Simulation summary

With rev-vdW-DF2, we obtain for a neutral Bi-site vacancy (site 2 of 2) in GeBi4Te7 [P-3m1] (calculated in a cell of 36 atoms) a mean outward shift of the defect site's first shell of neighbours of -0.107 Å and a largest shift of a host atom of 0.166 Å.
With PBEsol, we obtain for neutral antisite Nb on the Co sublattice in NbCo2 [Fd-3m] (calculated in a cell of 24 atoms) a mean outward shift of the defect site's first shell of neighbours of 0.036 Å and a largest shift of a host atom of 0.113 Å.
Calculations on a neutral S-site vacancy (next to 3 Mg and 3 Pb) in ordered MgPbS0.5Se1.5 [P1] (calculated in a cell of 32 atoms) with r2SCAN yield a mean outward shift of the defect site's first shell of neighbours of 0.089 Å and a largest shift of a host atom of 0.573 Å.
Calculations on a neutral Al-on-Ni antisite (8-fold site) in Ru2CoNi3Al6 [Cmmm] (36-atom cell) with PBE yield a mean outward shift of the defect site's first shell of neighbours of 0.111 Å and a largest shift of a host atom of 0.120 Å.
Calculations on a neutral Be-on-Co antisite in BeCo [Pm-3m] (32-atom cell) with PBE yield a mean outward shift of the defect site's first shell of neighbours of 0.032 Å and a largest shift of a host atom of 0.049 Å.
Calculations on a neutral Pb-site vacancy in rocksalt lead(II) selenide [Fm-3m] (calculated in a cell of 32 atoms) with PBE yield a mean outward shift of the defect site's first shell of neighbours of 0.048 Å and a largest shift of a host atom of 0.070 Å.
With r2SCAN, we obtain for a neutral Rb-site vacancy in K2PtCl6-type Rb2WCl6 (calculated in a cell of 36 atoms) a mean outward shift of the defect site's first shell of neighbours of 0.012 Å and a largest shift of a host atom of 0.044 Å.
Calculations on a neutral Pt-site vacancy (site 2 of 3) in IrPt7 [Cmmm] (calculated in a cell of 32 atoms) with PBEsol yield a mean outward shift of the defect site's first shell of neighbours of -0.053 Å and a largest shift of a host atom of 0.098 Å.
With PBE, we obtain for a neutral Rb-site vacancy (next to 1 As, 3 P and 7 Rb) in ordered Rb3P0.5As0.5 [P-6m2] (calculated in a cell of 24 atoms) a mean outward shift of the defect site's first shell of neighbours of -0.167 Å and a largest shift of a host atom of 0.616 Å.
Calculations on a neutral W-site vacancy (site 1 of 2) in TaW2Mo2N5 [P3m1] (calculated in a cell of 40 atoms) with PBE yield a mean outward shift of the defect site's first shell of neighbours of 0.037 Å and a largest shift of a host atom of 0.154 Å.
Calculations on a neutral Mg-site vacancy in antifluorite dimagnesium silicide (calculated in a cell of 24 atoms) with r2SCAN yield a mean outward shift of the defect site's first shell of neighbours of 0.050 Å and a largest shift of a host atom of 0.126 Å.
With PBEsol, we obtain for neutral antisite Ni on the Pt sublattice in IrPtNi2Si4 [Pm] (calculated in a cell of 32 atoms) a mean outward shift of the defect site's first shell of neighbours of -0.062 Å and a largest shift of a host atom of 0.152 Å.
With rev-vdW-DF2, we obtain for a neutral Te vacancy in Ni2SbTe2 [P63/mmc] (30-atom cell) a mean outward shift of the defect site's first shell of neighbours of 0.085 Å and a largest shift of a host atom of 0.085 Å.
Calculations on a neutral P-on-As antisite (site 6 of 6) in GaAl6PAs6 [P1] (28-atom cell) with PBEsol yield a mean outward shift of the defect site's first shell of neighbours of -0.065 Å and a largest shift of a host atom of 0.073 Å.
With PBEsol, we obtain for a neutral N vacancy (site 1 of 2) in Ta6CN2 [P312] (27-atom cell) a mean outward shift of the defect site's first shell of neighbours of 0.008 Å and a largest shift of a host atom of 0.028 Å.
With PBEsol, we obtain for a neutral Zn vacancy (site 5 of 5) in 15R-ZnS [R3m] (40-atom cell) a mean outward shift of the defect site's first shell of neighbours of -0.070 Å and a largest shift of a host atom of 0.168 Å.